Calculated properties

SevenNet-l3i5 (machine-learned potential) run on hexagonal HfC (hafnium monocarbide) (P6₃mc, #186) finished: average volume per atom = 14.8 Å³/atom